Crystal; System; Theory; Remark; Co–O separation at the saddle point for the bond that forms [angstrom]; Co–C separation at the saddle point for the bond that breaks [angstrom]; Lower limit on the imaginary-mode wavenumber at the TS [cm⁻¹]
OH-terminated amorphous SiO2 (4.1 OH nm⁻²); reaction CoCp(CO)2 → Co(C5H5)(CO)* + CO (CoCp(CO)2 = dicarbonyl(cyclopentadienyl)cobalt), 1.45 nm² cell; r²SCAN+rVV10; "one patch of a glass that a learned potential made; the slab has a lower form"; 2.07; 2.72; 50